orthorhombic Mg2OS (No. 59)
functional: evGW@r2SCAN
computed band gap Eg: 5.75 eV

orthorhombic PbCd3Se3Te (No. 25), -1.5% isotropic strain within the (010) plane
functional: HSE06 hybrid DFT
computed band gap Eg: 1.94 eV